{"formula": "IrMg₆", "sg": "Cmcm, No. 63", "case": "(111) surface", "xc": "r2SCAN meta-GGA", "work function [eV]": 3.7}
{"formula": "Ba₃NaO", "sg": "Amm2, No. 38", "xc": "r2SCAN meta-GGA", "formation energy [eV atom⁻¹]": -1.1}
{"formula": "Ag2ZnSiTe2S2", "sg": "C2", "xc": "HSE06 hybrid DFT", "volume per atom [Å³ per atom]": 25}
{"formula": "ZrTe₄", "sg": "P4/mcc, No. 124", "xc": "r²SCAN, from the elastic constants", "compressional wave speed in the polycrystal [km s⁻¹]": 3.13, "polycrystalline shear wave velocity vs [km s⁻¹]": 1.94, "Debye temperature θD calculated from elastic constants [K]": 197}
{"formula": "Zn₂HgTe₃", "sg": "Cc, No. 9", "xc": "r2SCAN meta-GGA", "bulk modulus B [GPa]": 46}
{"formula": "Al₂Ca₅As₆", "sg": "Pbam, No. 55", "case": "(110) surface", "xc": "r²SCAN+rVV10", "specific surface energy [J m-2]": 0.9}
{"formula": "Mo3Si4", "sg": "I4/mmm", "xc": "r2SCAN meta-GGA", "volume per atom [Å³ per atom]": 14}
{"formula": "Sr₂K₃SbO₆", "sg": "C2/m, No. 12", "xc": "Boltzmann equation in the hybrid HSE06", "off-diagonal share of the lattice thermal conductivity at room temperature in an HSE06 BTE calculation [%]": 8.00, "max-to-min anisotropy ratio of the phonon thermal conductivity at room temperature from HSE06 BTE calculations": 1.40, "smallest eigenvalue of the HSE06 κl tensor at room temperature [W/(m·K)]": 3.23, "HSE06 mean relative line width of the phonon modes at room temperature from the Peierls-Boltzmann equation [%]": 2.90, "mean phonon thermal conductivity at room temperature from Boltzmann transport with the HSE06 hybrid functional [W/(m·K)]": 3.82}